Simulation summary

With PET-OMAD-S+D3(BJ) (machine-learned potential), we obtain for monoclinic Sc2AlN3 (scandium aluminum nitride) in C2/m (C2/m-type order, 39% pairs of dissimilar atoms) a total energy with respect to the C2/m configuration with 44% unlike-atom pairs of 6.444 meV/atom.

Calculations on monoclinic HfNb2C3 (hafnium niobium carbide) in C2/m (C2/m-type order, 39% pairs of dissimilar atoms) with LDA (remark: doubtful: it includes the strain energy of another functional's geometry) yield a total energy with respect to the C2/m configuration with 44% unlike-atom pairs of 5.398 meV/atom.

With TPSS, we obtain for Zr3CN2 in P-3m1 (remark: doubtful: it includes the strain energy of another functional's geometry) a total energy with respect to the C2/m configuration with 44% unlike-atom pairs of 8.861 meV/atom.

Calculations on monoclinic Sc2InN3 (scandium indium nitride) in C2/m (C2/m-type order, 50% pairs of dissimilar atoms) with PBEsol yield a total energy with respect to the C2/m configuration with 44% unlike-atom pairs of 5.300 meV/atom.

Calculations on monoclinic TiWTa2 intermetallic in C2/c with SCAN (remark: doubtful: it includes the strain energy of another functional's geometry) yield a total energy with respect to the C2/m configuration with 44% unlike-atom pairs of -1.419 meV/atom.

With BLYP, we obtain for monoclinic Zr2TiN3 (zirconium titanium nitride) in C2/m (C2/m-type order, 50% pairs of dissimilar atoms) (remark: doubtful: it includes the strain energy of another functional's geometry) a total energy with respect to the C2/m configuration with 44% unlike-atom pairs of 2.071 meV/atom.